Computed values

| compound | case | theory | remark | quadrupole coupling C_Q of ¹¹⁵In [MHz] |
|---|---|---|---|---|
| InGaZnO4 (amorphous, low density, 4.75 g/cm³) | In atom (bonded to 5 O; 3.74 Å from the defect) at an O vacancy holding two H (charge +2; as one H on metal and a hydroxyl; the missing O was bonded to 2 In, 1 Ga and 1 Zn; nearest metals Zn at 2.0 Å, Ga at 2.1 Å, In at 2.6 Å, In at 2.7 Å and Ga at 3.3 Å) | LAK on r2SCAN geometries | such values missed their lab check, which had only other elements; a learned potential made the glass | 218 |